First-principles data

We ran PET-MAD-S 1.6 (machine-learned potential) on InZr2Ti [P4/mmm] and found that its elastic constant C44 is 57.38 GPa, its Poisson's ratio (Hill average) is 0.330, its longitudinal speed of sound in a polycrystal is 4.424 km/s, its transverse speed of sound in a polycrystal is 2.227 km/s and its elastic Debye temperature is 268.0 K.
When SrCaAuP [F-43m] is calculated with LDA, the elastic constant C44 is 22.46 GPa, the Poisson's ratio (Hill average) is 0.287, the longitudinal speed of sound in a polycrystal is 3.978 km/s, the transverse speed of sound in a polycrystal is 2.175 km/s and the elastic Debye temperature is 254.8 K.
We ran MACE-MPA-0 (machine-learned potential) on Sr₂CaInN [P4/mmm] and found that its elastic constant C44 is 30.13 GPa, its Poisson's ratio (Hill average) is 0.254, its longitudinal speed of sound in a polycrystal is 4.216 km/s, its transverse speed of sound in a polycrystal is 2.421 km/s and its elastic Debye temperature is 261.8 K.
We ran PET-OMAD-S (machine-learned potential) on CaCdO2 [R-3m] and found that its elastic constant C44 is 48.85 GPa, its Poisson's ratio (Hill average) is 0.305, its longitudinal speed of sound in a polycrystal is 5.801 km/s, its transverse speed of sound in a polycrystal is 3.075 km/s and its elastic Debye temperature is 433.3 K.